First-principles data

rSCAN gives Sn2CdSeTe2 (P3m1) (remark: doubtful: it includes the strain energy of another functional's geometry) a formation energy of -0.35 eV/atom.